[r2SCAN+rVV10] cubic intermetallic WRuAgAl [F-43m, #216], at the lattice parameters of TaRuAgAl (remark: doubtful): density of states within about 0.2 eV of the Fermi level = 0.277 states/eV per atom
[r2SCAN] Cr3Si-type AlNb3, (110) in-plane biaxial strain of +0.5%: density of states within about 0.2 eV of the Fermi level = 1.334 states/eV per atom, mean in-plane stress, positive in tension = -0.190 GPa
[r2SCAN] hexagonal intermetallic ThPt5 [P6/mmm, #191], at the lattice parameters of ThCo5 (remark: doubtful): density of states within about 0.2 eV of the Fermi level = 0.470 states/eV per atom
[PBE] rocksalt CZr: density of states within about 0.2 eV of the Fermi level = 0.154 states/eV per atom, mean Fermi velocity = 5.577 10⁵ m/s
[PBEsol] tungsten rhenium selenide WReSe4, freestanding sheet: density of states within about 0.2 eV of the Fermi level = 0.387 states/eV per atom
[PBE+D4] tetragonal calcium indium silicide CaIn2Si2 [P4mm, #99], uniaxial ε_[001] = +1.5%, ε_⊥ = 0: density of states within about 0.2 eV of the Fermi level = 0.168 states/eV per atom, energy relative to the unstrained cell = 1.099 meV/atom, uniaxial stress, positive in tension = 0.909 GPa
[PBEsol] B2 CoAl [Pm-3m]: density of states within about 0.2 eV of the Fermi level = 0.424 states/eV per atom, mean Fermi velocity = 3.219 10⁵ m/s
[r2SCAN] niccolite (AsNi): density of states within about 0.2 eV of the Fermi level = 0.492 states/eV per atom, mean Fermi velocity = 6.004 10⁵ m/s
[LDA] trigonal C4GeSi4Sn [P3m1, #156], under 2 GPa (remark: doubtful): density of states within about 0.2 eV of the Fermi level = 0.194 states/eV per atom
[PBEsol] hexagonal tungsten nitride WN [P6_3/mmc, #194]: density of states within about 0.2 eV of the Fermi level = 0.628 states/eV per atom, mean Fermi velocity = 4.625 10⁵ m/s, shear modulus (Hill average) = 120.3 GPa, Young's modulus (Hill average) = 327.5 GPa, elastic constant C11 = 607.3 GPa, elastic constant C12 = 275.2 GPa; vs observed: WN (phase not stated): Young's modulus = 390 GPa (single crystal)
[PBEsol] orthorhombic Cd3Se2Te [Immm, #71]: density of states within about 0.2 eV of the Fermi level = 0.257 states/eV per atom
[PBE] Ni2PClBr2, sheet: density of states within about 0.2 eV of the Fermi level = 0.366 states/eV per atom, spin polarisation near the Fermi level = 1.64 %, largest spin moment on one atom = 0.804 μB
[PBEsol] AuIn2 [Fm-3m]: density of states within about 0.2 eV of the Fermi level = 0.347 states/eV per atom, mean Fermi velocity = 11.42 10⁵ m/s, shear modulus (Hill average) = 21.99 GPa, Young's modulus (Hill average) = 59.76 GPa, elastic constant C11 = 95.13 GPa, elastic constant C12 = 58.20 GPa
[WC] tetragonal barium chromium antimonide BaCrSb2 [I4/mmm, #139], under 4.5 GPa: density of states within about 0.2 eV of the Fermi level = 0.671 states/eV per atom, largest spin moment on one atom = 3.309 μB
[r2SCAN] InScPI [P4mm], at 4.5 GPa: density of states within about 0.2 eV of the Fermi level = 0.285 states/eV per atom, mean Fermi velocity = 4.498 10⁵ m/s
[r2SCAN] tetragonal strontium calcium ruthenium oxide SrCaRu2O6 [P4/mmm, #123], under 4 GPa (remark: doubtful): density of states within about 0.2 eV of the Fermi level = 0.209 states/eV per atom, largest spin moment on one atom = 1.080 μB
[r2SCAN] tetragonal GePt6Si [P4/mmm, #123], under 1.5 GPa: density of states within about 0.2 eV of the Fermi level = 0.341 states/eV per atom
[PBE] trigonal AuGe2SbTe5 [P3m1, #156], ε_biax = +2% in the (0001) plane, all other strains zero: density of states within about 0.2 eV of the Fermi level = 0.696 states/eV per atom, energy relative to the unstrained cell = 7.030 meV/atom, mean in-plane stress, positive in tension = 1.915 GPa
[revPBE] monoclinic Ge2HfSi2Ti3 [Pm, #6]: density of states within about 0.2 eV of the Fermi level = 0.310 states/eV per atom
[PBEsol] CuIn4AuSn4 [C2]: density of states within about 0.2 eV of the Fermi level = 0.404 states/eV per atom
[r2SCAN] tetragonal AsCe2GaSb4 [I4mm, #107], ε_biax = -3.6% in the (001) plane, all other strains zero (remark: doubtful): density of states within about 0.2 eV of the Fermi level = 0.823 states/eV per atom
[r2SCAN] tetragonal Bi [I4_1/amd, #141]: density of states within about 0.2 eV of the Fermi level = 0.528 states/eV per atom, mean Fermi velocity = 14.83 10⁵ m/s
[PBE] FeCo2NiB4 [Pm] (remark: doubtful): density of states within about 0.2 eV of the Fermi level = 0.238 states/eV per atom
[LDA] hexagonal manganese cobalt nickel germanide Mn2CoNiGe2 [P-6m2, #187], (0001) in-plane biaxial strain of -1.5%: density of states within about 0.2 eV of the Fermi level = 0.829 states/eV per atom, spin polarisation near the Fermi level = -16.27 %, largest spin moment on one atom = 2.171 μB, energy relative to the unstrained cell = 7.852 meV/atom, mean in-plane stress, positive in tension = -7.340 GPa